Computed values

LaNb2Al4 [I4/mmm] by PET-MAD-S 1.6 (machine-learned potential) → isotropic shear modulus μ (Hill approximation) 55.72 GPa, E_VRH 140.0 GPa, elastic constant C11 181.7 GPa, elastic constant C12 57.81 GPa, elastic constant C13 62.99 GPa, elastic constant C33 138.2 GPa
Mg1 P2 Sr2 [#36] by DFT-PBEsol → volume 26.2 Å3/atom
TiNbPt6 [P4/mmm] by MACE-MPA-0 (machine-learned potential) → volume 15.7 Å3/atom
Ga1 In1 S3 [#36], isolated sheet, 2-layer-thick film by PBEsol+D3(BJ) → conduction band minimum below the vacuum level 4.61 eV
B6 Hf2 Sc1 [#162] by DFT-r2SCAN → reflectivity at 589 nm 41.13 %, refractive index at a wavelength of 589 nm 3.708, extinction coefficient κ (λ = 589 nm) 1.740, refractive index at a wavelength of 193 nm 2.028, extinction coefficient κ (λ = 193 nm) 1.811
S4 Se4 Sn3 W1 [#8] by DFT-PBEsol → average DOS within approximately ±0.4 eV of the Fermi level 0.382 states/eV per atom
AlBNSb [P3m1] by DFT-HSE06 → average DOS within approximately ±0.4 eV of the Fermi level 0.050 states/eV per atom
In1 Ti5 [#65], (010)-oriented surface, 12.5 Å thin film by DFT-PBEsol → work function φ 4.11 eV
GaAl3As4 [P3m1], neutral Al vacancy (site 5 of 6), 64-atom cell, from the pure elements by DFT-HSE06 (remark: doubtful: it includes the strain energy of another functional's geometry) → defect formation energy 4.69 eV
Cd1 O6 Sr2 Te1 [#12] by DFT-PBEsol (remark: without LO-TO splitting) → top zone-centre optical mode 693 cm-1
Cr2 In3 O12 Sc1 [#38] by DFT-r2SCAN → energy at which optical absorption first reaches 10 per micrometre 2.739 eV, reflectivity at 589 nm 20.80 %, refractive index at a wavelength of 589 nm 2.677, extinction coefficient κ (λ = 589 nm) 0.000, refractive index at a wavelength of 193 nm 1.874, extinction coefficient κ (λ = 193 nm) 0.935
Ca3 Ga3 Ge1 Pd2 [#189], (10-10)-oriented surface, 18.8 Å thin film by HSE12 → average DOS within approximately ±0.2 eV of the Fermi level 0.265 states/eV per atom